Q: What does optB88-vdW//rev-vdW-DF2 give for the reaction CH3CH2OH* → CH3CHOH* + H* on Ru(0001) precovered with 1.9 (Cp) per nm² (1.59 nm² cell) (remark: the same calculation in rev-vdW-DF2 missed its lab check on clean surfaces' barriers)?
A: The barrier height from the adsorbed reactant to the transition state is 0.83 eV and the reverse Ea relative to isolated adsorbed products is 0.86 eV.

Q: What does optB88-vdW//rev-vdW-DF2 give for the reaction Ir(C2H4)2(acac)* → Ir(CH3C(O)CC(CH3)O)(C2H4)2* + H* on Ir(111) precovered with 7.4 Si per nm² (1.61 nm² cell, acac: acetylacetonate) (remark: the same calculation in rev-vdW-DF2 missed its lab check on clean surfaces' barriers)?
A: The barrier height from the adsorbed reactant to the transition state is 1.50 eV and the apparent activation energy relative to the gas-phase reactant is -1.70 eV.

Task: estimate the r2SCAN+rVV10//rev-vdW-DF2 result for the decomposition of *Rh(CH2CHCH2)(CO)2 to *Rh(CO)2 and *CH2CHCH2 on CO-modified Rh(111) (CO coverage 7.9 nm⁻²) (in-plane cell area 1.01 nm²) (remark: the same calculation in rev-vdW-DF2 missed its lab check on clean surfaces' barriers; the barrier may be too high, as the path starts above the reactants' lowest state; the energy of spin polarization is rev-vdW-DF2's; the layer rearranges into a higher form than its reference, and a lower one may exist; a lower path may have been missed; the slab's lower magnetic state isn't used).
Answer: barrier height from the adsorbed reactant to the transition state 2.62 eV and apparent activation energy relative to the gas-phase reactant -0.21 eV